Computed values

Compound  System  Functional  Remark  Result
amorphous indium-gallium oxide (1:5 In:Ga)  Ga atom (bonded to 4 O; 3.00 Å from the defect) at interstitial H (charge -1; as a hydroxyl; nearest metals Ga at 2.6 Å, Ga at 2.6 Å, Ga at 2.7 Å, Ga at 2.8 Å and Ga at 3.0 Å)  DFT-r2SCAN  such values missed their lab check; a learned potential made the glass; metals trap two of the electrons, and in HSE06 such forms are almost never as stable as charge +1; includes a lasting rearrangement of the glass  C_Q(⁷¹Ga) 14.4 MHz; η (EFG) 0.50
amorphous gallium-zinc oxide (5:1 Ga:Zn)  Ga atom (bonded to 4 O at 1.83 to 1.90 Å) (the lower in coupling of 2 such), pristine, quenched model 3  HSE06 on r2SCAN geometries  such values missed their lab check; a learned potential made the glass  C_Q(⁷¹Ga) 13.0 MHz
amorphous indium-gallium oxide (3:1 In:Ga)  Ga atom (bonded to 4 O; 3.52 Å from the defect) at an O vacancy holding two H (charge +2; as one H on metal and a hydroxyl; the missing O was bonded to 2 In and 2 Ga; nearest metals Ga at 1.8 Å, In at 2.4 Å, Ga at 2.4 Å, In at 2.4 Å and Ga at 3.4 Å)  DFT-r2SCAN  such values missed their lab check; a learned potential made the glass  C_Q(⁷¹Ga) 21.7 MHz; η (EFG) 0.52
amorphous gallium-zinc oxide (1:1 Ga:Zn)  Ga atom (bonded to 4 O at 1.84 to 1.91 Å) (the lower in coupling of 2 such), pristine, quenched model 8  DFT-r2SCAN  such values missed their lab check; a learned potential made the glass  C_Q(⁷¹Ga) -21.7 MHz; η (EFG) 0.83
amorphous In-Ga-Zn oxide (In:Ga:Zn = 1:3:2)  Ga atom (bonded to 3 O and 1 H; to 4 O without the defect; 1.85 Å from the defect) at an O vacancy holding one H (charge +1; as H on metal; the missing O was bonded to 2 Ga and 1 Zn; nearest metals Ga at 1.8 Å, Ga at 1.9 Å, Zn at 2.2 Å, Ga at 2.9 Å and Zn at 3.4 Å)  LAK on r2SCAN geometries  such values missed their lab check; a learned potential made the glass; the sign means little, as η is near 1  C_Q(⁷¹Ga) -38.4 MHz
amorphous multicomponent oxide with In, Ga and Zn cations in a mole ratio of 2:3:1  Ga atom (bonded to 4 O; 3.96 Å from the defect) at interstitial H (charge -1; as a hydroxyl; nearest metals Ga at 2.6 Å, Ga at 2.6 Å, Ga at 2.8 Å, Ga at 3.4 Å and Zn at 3.4 Å)  DFT-r2SCAN  such values missed their lab check; a learned potential made the glass; it may ionize in a larger cell; metals trap two of the electrons, and in HSE06 such forms are almost never as stable as charge +1  C_Q(⁷¹Ga) 17.2 MHz; η (EFG) 0.59
amorphous indium-gallium oxide (1:1 In:Ga)  Ga atom (bonded to 4 O; 2.71 Å from the defect) at an O vacancy holding one H (charge +1; as H on metal; the missing O was bonded to 3 In and 1 Ga; nearest metals In at 2.5 Å, In at 2.5 Å, In at 2.7 Å, Ga at 2.7 Å and In at 3.0 Å)  HSE06 on r2SCAN geometries  such values missed their lab check; a learned potential made the glass; includes a lasting rearrangement of the glass  C_Q(⁷¹Ga) 12.9 MHz
amorphous In-Ga oxide (In:Ga = 1:2)  Ga atom (bonded to 5 O at 1.88 to 1.99 Å), defect-free, quenched sample 5  HSE06 on r2SCAN geometries  such values missed their lab check; a learned potential made the glass  C_Q(⁷¹Ga) 9.4 MHz
amorphous gallium-zinc oxide (2:1 Ga:Zn)  Ga atom (bonded to 5 O at 1.84 to 2.00 Å), pristine, quenched model 4  HSE06 on r2SCAN geometries  such values missed their lab check; a learned potential made the glass  C_Q(⁷¹Ga) 5.1 MHz
amorphous multicomponent oxide with In, Ga and Zn cations in a mole ratio of 4:2:3  Ga atom (bonded to 5 O; 3.75 Å from the defect) at an O vacancy with one H 3.5 Å away (charge -1; as H on metal; the missing O was bonded to 3 In and 1 Zn; the metals nearest to the vacant site are In at 1.9 Å, In at 2.2 Å, In at 2.2 Å, In at 2.4 Å and Zn at 2.9 Å)  DFT-r2SCAN  such values missed their lab check; a learned potential made the glass; it may ionize in a larger cell; metals trap two of the electrons, and in HSE06 such forms are almost never as stable as charge +1  C_Q(⁷¹Ga) 22.0 MHz; η (EFG) 0.32
amorphous multicomponent oxide with In, Ga and Zn cations in a mole ratio of 2:1:2  Ga atom (bonded to 4 O; 3.15 Å from the defect) at interstitial H (charge -1; as a hydroxyl; nearest metals Zn at 2.4 Å, In at 2.5 Å, Zn at 2.6 Å, Zn at 3.0 Å and In at 3.0 Å)  HSE06 on r2SCAN geometries  such values missed their lab check; a learned potential made the glass; it may ionize in a larger cell; metals trap two of the electrons, and in HSE06 such forms are almost never as stable as charge +1; includes a lasting rearrangement of the glass  C_Q(⁷¹Ga) -18.0 MHz
amorphous In-Ga oxide (In:Ga = 2:1)  Ga atom (bonded to 4 O; to 5 O without the defect; 3.93 Å from the defect) at an O vacancy holding two H (charge +2; as one H on metal and a hydroxyl; the missing O was bonded to 2 In and 2 Ga; nearest metals Ga at 1.8 Å, Ga at 1.9 Å, In at 2.7 Å, In at 3.2 Å and Ga at 3.5 Å)  DFT-r2SCAN  such values missed their lab check; a learned potential made the glass; includes a lasting rearrangement of the glass  C_Q(⁷¹Ga) 23.7 MHz; η (EFG) 0.56
amorphous multicomponent oxide with In, Ga and Zn cations in a mole ratio of 1:4:1  Ga atom (bonded to 4 O; 2.73 Å from the defect) at interstitial H (charge -1; as a hydroxyl; nearest metals In at 2.4 Å, Ga at 2.5 Å, Ga at 2.7 Å, In at 2.8 Å and In at 2.8 Å)  HSE06 on r2SCAN geometries  such values missed their lab check; a learned potential made the glass; metals trap two of the electrons, and in HSE06 such forms are almost never as stable as charge +1; includes a lasting rearrangement of the glass  C_Q(⁷¹Ga) -8.9 MHz
amorphous Ga2O3  Ga atom (bonded to 5 O; to 6 O without the defect; 1.86 Å from the defect) at an O vacancy (charge +2; the missing O was bonded to 3 Ga; nearest metals Ga at 1.9 Å, Ga at 1.9 Å, Ga at 2.0 Å, Ga at 3.1 Å and Ga at 3.2 Å)  LAK on r2SCAN geometries  such values missed their lab check; a learned potential made the glass  C_Q(⁷¹Ga) 19.3 MHz
amorphous gallium-zinc oxide (1:2 Ga:Zn)  Ga atom (bonded to 4 O at 1.83 to 1.87 Å), pristine, quenched model 3  DFT-r2SCAN  such values missed their lab check; a learned potential made the glass; the sign means little, as η is near 1  C_Q(⁷¹Ga) 9.6 MHz; η (EFG) 0.99
amorphous multicomponent oxide with In, Ga and Zn cations in a mole ratio of 4:1:1  Ga atom (bonded to 4 O; 3.36 Å from the defect) at an O vacancy holding two H (charge +2; as one H on metal and a hydroxyl; the missing O was bonded to 3 In and 1 Zn; nearest metals In at 2.1 Å, In at 2.3 Å, Zn at 2.3 Å, In at 2.6 Å and Ga at 3.3 Å)  DFT-r2SCAN  such values missed their lab check; a learned potential made the glass; the sign means little, as η is near 1  C_Q(⁷¹Ga) 17.4 MHz; η (EFG) 0.91
amorphous In-Ga-Zn oxide (In:Ga:Zn = 3:2:1)  Ga atom (bonded to 4 O at 1.82 to 1.88 Å), defect-free, quenched sample 4  HSE06 on r2SCAN geometries  such values missed their lab check; a learned potential made the glass  C_Q(⁷¹Ga) 10.6 MHz
amorphous In-Ga-Zn oxide (In:Ga:Zn = 1:3:6)  Ga atom (bonded to 4 O; 3.95 Å from the defect) at interstitial H (charge -1; as a hydroxyl; nearest metals Zn at 2.4 Å, In at 2.6 Å, Ga at 2.6 Å, Ga at 2.6 Å and Zn at 2.7 Å)  DFT-r2SCAN  such values missed their lab check; a learned potential made the glass; metals trap two of the electrons, and in HSE06 such forms are almost never as stable as charge +1  C_Q(⁷¹Ga) 16.1 MHz; η (EFG) 0.59
amorphous Ga-Zn oxide (Ga:Zn = 1:5)  Ga atom (bonded to 4 O; 2.02 Å from the defect) at an O vacancy (charge +2; the missing O was bonded to 1 Ga and 3 Zn; nearest metals Ga at 2.0 Å, Zn at 2.1 Å, Zn at 2.6 Å, Zn at 2.7 Å and Ga at 3.2 Å)  HSE06 on r2SCAN geometries  such values missed their lab check; a learned potential made the glass  C_Q(⁷¹Ga) 29.3 MHz
amorphous InGaZnO4 (cooled at 3 K/ps)  Ga atom (bonded to 4 O; 3.28 Å from the defect) at an O vacancy holding one H (charge -1; as H on metal; the missing O was bonded to 1 In, 1 Ga and 1 Zn; nearest metals Zn at 1.7 Å, In at 2.0 Å, Ga at 2.6 Å, Ga at 3.4 Å and Ga at 3.6 Å)  DFT-r2SCAN  such values missed their lab check; a learned potential made the glass; metals trap two of the electrons, and in HSE06 such forms are almost never as stable as charge +1  C_Q(⁷¹Ga) 12.8 MHz; η (EFG) 0.58